formula, space group, case, method, remark, result
C, R-3m, "-3% biaxial strain in the (0001) plane, other dimensions held", rev-vdW-DF2, -, "energy relative to the unstrained cell 66.59 meV/atom; mean in-plane stress, positive in tension -42.03 GPa"
cubic Hf1 Ni2, Fd-3m, in the HfW2 lattice, DFT (PBE), -, largest spin moment on one atom 0.000 μB
FeBr2, -, sheet, WC, -, work function 5.1 eV
orthorhombic Li12 Mn4 O11 S1, Amm2, -, DFT (PBEsol), not the ground state, net magnetic moment 0.6 μB per atom
hexagonal Hg1 Pb1 Se3 Sr1, P-6, -, DFT (PBE), -, hole mass (harmonic mean over directions) 0.670 m_e
Se5O, C2, -, MACE-MPA-0+D3(BJ) (machine-learned potential), without LO-TO splitting, highest zone-center phonon frequency 476 cm⁻¹
AlNbC2, P63mc, -, PET-OMAD-S (machine-learned potential), without LO-TO splitting, highest zone-center phonon frequency 780 cm⁻¹
KF, -, sheet, DFT (PBEsol), -, ionization potential 6.0 eV
monoclinic Al1 Au1 B7 Ru3, Pm, "+2% biaxial strain parallel to (001), zero out-of-plane strain", DFT (PBEsol), -, "density of states within about 0.4 eV of the Fermi level 0.297 states/eV per atom; mean in-plane stress, positive in tension 10.52 GPa"
FeNiSbI, P3m1, -, DFT (PBE), doubtful: it includes the strain energy of another functional's geometry, formation energy 0.3 eV per atom
monoclinic Al2 As1 Ga2 Sb3, Pm, -, MACE-MPA-0 (machine-learned potential), -, lowest optical phonon at the zone centre (negative if imaginary) 49.81 cm⁻¹
cubic Cd2 Cs1 F6 Rb1, Fm-3m, uniaxially strained by +1% along [111], PW91, -, mean electron effective mass 0.41 electron masses